r2SCAN gives NiPS4 (P42/mcm) a magnetic moment of 0.00 μB/atom.
HSE06 predicts that Sr<sub>3</sub>GeS<sub>4</sub> (R3m) has a computed E<sub>g</sub> of 1.93 eV.
Boltzmann equation in PET-MAD, on a structure that the potential relaxed and DFT didn't predicts that BaIn<sub>4</sub>P<sub>4</sub> (P-3m1) (temperature: 300) has an average phonon thermal conductivity at room temperature from Boltzmann transport with an ML potential of 11.17 W/(m K), a MLIP-BTE lattice thermal conductivity κ<sub>L</sub> in the best-conducting direction at room temperature of 12.97 W/(m K), a lattice thermal conductivity along the least conductive direction at room temperature (BTE, machine-learned potential) of 7.57 W/(m K), a ratio of κ<sub>L</sub> along the most conductive direction to that along the least conductive at room temperature (Boltzmann transport, ML interatomic potential) of 1.71, an average isotopically pure lattice thermal conductivity at room temperature (BTE, machine-learning potential) of 11.25 W/(m K) and a mean relative phonon linewidth at room temperature (BTE, machine-learning potential) of 0.9 %.
r2SCAN gives ScMo<sub>2</sub>B<sub>4</sub> (Immm) a degree of current spin polarization (negative when minority-spin dominated) of 0.0 %, a minimum plasma energy ħω_p over all directions of 3.87 eV, a maximum plasma frequency over all directions of 4.70 eV, an average product of resistivity and electron mean free path (ρ × λ) of 15.3 10⁻¹⁶ Ω m², a resistivity–mean free path product along the most favorable axis of 13.5 10⁻¹⁶ Ω m² and a resistivity–mean free path product along the least favorable axis of 19.7 10⁻¹⁶ Ω m².